[transition-state theory on r2SCAN+rVV10] clean (0001) surface of ruthenium, MoCl5 adsorbed on a full inhibitor layer of 3-hexyne (bound by hexyne → C6H9* + ½ H2; 3.2 per nm²), 1.57 nm² cell, gas at 10 Pa (remark: not checked against measurements; each molecule is taken to wait as the bound ion; the adsorbed precursor is ionized, so this holds only at about one per cell; with estimated vibrations): log10 of the equilibrium fractional coverage of the molecular (non-dissociated) precursor state at 400 °C, ignoring its reactions = -1.4
[transition-state theory on r2SCAN+rVV10] OH-terminated amorphous TiO2 (4.1 OH nm⁻²), bis(ethylcyclopentadienyl)ruthenium adsorbed on a full inhibitor layer of ethanol (bound by EtOH + OH* → C2H5O* + H2O; 4.1 per nm²), 1.46 nm² cell, gas at 10 Pa (remark: not checked against measurements; one patch of a glass that a learned potential made; with estimated vibrations): log10 of the equilibrium fractional coverage of the molecular (non-dissociated) precursor state at 250 °C, ignoring its reactions = -8.0
[transition-state theory on r2SCAN+rVV10] clean (0001) surface of cobalt, tetrakis(dimethylamido)hafnium adsorbed on a full inhibitor layer of aniline (bound by aniline → C6H6N* + ½ H2; 2.0 per nm²), 1.47 nm² cell, gas at 10 Pa (remark: not checked against measurements; the inhibitors move aside, over an unknown barrier; with estimated vibrations): log10 of the equilibrium fractional coverage of the molecular (non-dissociated) precursor state at 250 °C, ignoring its reactions = -7.7
[transition-state theory on r2SCAN+rVV10] clean NiSi(010) facet (space group No. 62 in the Pnma setting, shortest lattice vector b), MoCl5 adsorbed, 1.13 nm² cell, gas at 10 Pa (remark: not checked against measurements; the slab has a lower form): log10 of the equilibrium fractional coverage of the molecular (non-dissociated) precursor state at 250 °C, ignoring its reactions = 0.0